DFT results

We ran r2SCAN+rVV10 on ZnTaF6 (P312, no. 149) (remark: doubtful: a missing or small moment may come from starting with too little spin, or none) and found that its formation energy per atom is -2.9 eV per atom.
We ran HSE06 hybrid DFT on InTaO4 (C2/m, no. 12) and found that its formation energy per atom is -2.4 eV per atom.
When HfMoN (P4/nmm, no. 129) is calculated with DFT (PBEsol), the formation energy per atom is -1.3 eV per atom.
When La2Ru2GeSi (P4mm) is calculated with r2SCAN meta-GGA, the formation energy per atom is -0.8 eV per atom.
We ran PET-MAD-S 1.6 (machine-learned potential) on Sn3Ge2Si (Imm2, no. 44) and found that its formation energy per atom is 0.1 eV per atom.
We ran rVV10 on Y4Sb2S3 (P-3m1) and found that its formation energy per atom is -1.6 eV per atom.
We ran SOGGA on CaNiSi2 (P63/mmc, no. 194) and found that its formation energy per atom is -0.7 eV per atom.
When Cd3S2Se (Cmc21, no. 36) is calculated with PBEsol+D3(BJ) (remark: doubtful: it includes the strain energy of another functional's geometry), the formation energy per atom is -0.6 eV per atom.
We ran r2SCAN+D3(BJ) on Sc2GeS4 (R-3m) and found that its formation energy per atom is -1.0 eV per atom.
When AlInGaBSb3As (Pm, no. 6) is calculated with LAK (remark: doubtful: it includes the strain energy of another functional's geometry), the formation energy per atom is 0.0 eV per atom.
We ran DFT (PBEsol) on Ge3Te (P4/mmm, no. 123) and found that its formation energy per atom is 0.1 eV per atom.
When HfZrCO (R3m, no. 160) is calculated with GAM, the formation energy per atom is -1.2 eV per atom.
When MgYZn4 (P6/mmm, no. 191) is calculated with optPBE-vdW, the formation energy per atom is -0.3 eV per atom.
When CaAlIn (I4/mmm) is calculated with r2SCAN meta-GGA, the formation energy per atom is -0.3 eV per atom.
When Ca3PbO5 (P-43m, no. 215) is calculated with DFT-LDA, the formation energy per atom is -2.4 eV per atom.
We ran HSE06 hybrid DFT on Mg3RhGa2 (Immm, no. 71) (remark: doubtful: it relaxed to a cell whose proportions differ from the given one's by over 8%) and found that its formation energy per atom is -0.4 eV per atom.
When Sc2PdRh (P4/mmm, no. 123) is calculated with DFT (PBEsol), the formation energy per atom is -0.9 eV per atom.
We ran r2SCAN+SOC on TlIn3Br4 (Cmmm, no. 65) and found that its formation energy per atom is -0.8 eV per atom.
When Ta2Mo3C2N3 (P-6m2, no. 187) is calculated with MACE-MPA-0 (machine-learned potential), the formation energy per atom is -0.5 eV per atom.
When MoTi3C4 (I4/mmm) is calculated with rev-vdW-DF2 (remark: doubtful: it includes the strain energy of another functional's geometry), the formation energy per atom is -0.8 eV per atom.
We ran RPA@r2SCAN on CoBiS (Pmn21) and found that its formation energy per atom is -0.3 eV per atom.
When ordered PrCuGe0.5Sn0.5 (P-6m2, no. 187) is calculated with DFT (PBEsol), the formation energy per atom is -0.5 eV per atom.
We ran HSE06 hybrid DFT on Ba3HgN2O (P4/mmm, no. 123) and found that its formation energy per atom is -0.9 eV per atom.
We ran RPA@r2SCAN on KNaPH (P3m1) and found that its formation energy per atom is -0.4 eV per atom.